Simulation summary

formula & space group & system & method & remark & result \\
\hline
La3N2S & #164 & (11-20) facet, 7.6 Å film & PBEsol & - & WF 2.43 eV \\
Hf3ZrSeTe7 & #8 & - & rVV10 & - & formation energy from the elements -0.84 eV atom⁻¹ \\
CoPt4 & - & (10-11)-oriented slab, about 7 Å thick ({733} on the underlying cubic axes), with Pd for the outermost Pt & HSE06 & doubtful & WF 4.99 eV \\
Ti2VSn & #123 & (1 1 0) facet, 4.7 Å film & PBEsol+SOC & - & E_surf 1.66 J/m² \\
PuSbTe & P4/nmm & (100) surface, 6.4 Å film & PBEsol & - & total magnetic moment per atom 1.59 Bohr magnetons per atom \\
ordered HgSe0.5Te0.5 & #122 & (1 1 0) facet, 4.5 Å film & HSE06 & - & computed VBM–CBM gap 1.91 eV \\
VGaO3 & #63 & (1 1 0) facet, 9.0 Å film & HSE06 & not the ground state; doubtful: the cell's symmetry or starting geometry may have kept it from a lower structure & E_surf 2.16 J/m² \\
BaSrTa2N2O4 & Cm & - & LDA & doubtful: it includes the strain energy of another functional's geometry & formation energy from the elements -2.73 eV atom⁻¹ \\
Cs2ZnSnTe2Se2 & #5 & - & GAM & - & formation energy from the elements -0.64 eV atom⁻¹ \\
Ti2FeIr & #123 & - & vdW-DF-cx & - & DOS within ~0.4 eV of E_F 0.773 states/eV per atom; electron spin polarization in an energy window around E_F 31.39 %; maximum local spin moment 0.893 μ_B \\
MgHg2Zn2Se5 & I-4m2 & - & PBEsol+D3(BJ) & - & harmonic mean of the directional hole effective masses 0.103 m_0 \\
InAl5N4As2 & #146 & Zn_{Al} center (site 2 of 3), 1 in 10 & r2SCAN & doubtful & total spin magnetic moment of the cell 0.250 μ_B; maximum local spin moment 0.055 μ_B \\
Ca4CdAg3 & #229 & - & MS-B86bl & doubtful: it includes the strain energy of another functional's geometry & mixing enthalpy with respect to Pm-3m CaAg and Pm-3m CaCd 13.35 meV atom⁻¹ \\
Ta3WMn2 & - & (101)-oriented slab, about 12 Å thick ({310} on the underlying cubic axes), with Co for the outermost Mn & r2SCAN & doubtful: a missing or small moment may come from starting with too little spin, or none & WF 4.26 eV \\
NiCu6Zn & #123 & neutral H_{i} center, 32-atom cell, from the pure elements & PBEsol & - & formation enthalpy 0.15 eV \\
Ga2AlB2As5 & R3m & (11-20) surface, 7.5 Å film & HSEsol & doubtful: it includes the strain energy of another functional's geometry & E_surf 0.63 J/m² \\
La2NSeF & #12 & (1 1 0) facet, 15.1 Å film & HSE06 & - & E_surf 0.82 J/m² \\
Sc2Ir5B2Si & #127 & - & r²SCAN+SOC & - & DOS within ~0.4 eV of E_F 0.245 states/eV per atom \\
Rb2TiBr4I2 & #12 & (0 1 0) facet, 3.7 Å film & r2SCAN & - & ionization potential (IP) 6.32 eV \\
Zr2TaC2N & #156 & (11-20) facet, 4.8 Å film & PBEsol & - & WF 3.57 eV \\
trinickel boride (Ni3B) & #63 & (1 0 0) facet, 4.1 Å film & HSEsol & doubtful: it includes the strain energy of another functional's geometry & E_surf 2.90 J/m² \\
rock-salt thorium monocarbide & - & (0 0 1) facet, 10.6 Å film & r²SCAN+SOC & - & WF 2.77 eV \\
V6IrGa & Pm-3 & neutral V-on-Ir antisite, 32-atom cell & HSEsol & - & DOS within ~0.4 eV of E_F 0.642 states/eV per atom \\
monoclinic zinc molybdate & - & Ge_{O} center (2-fold site), 12.5% Ge & HSE06 & - & lattice parameter a 4.848 Å; lattice parameter b 6.508 Å; unit-cell edge length c 5.230 Å; relative change in mean atomic volume 19.61 % \\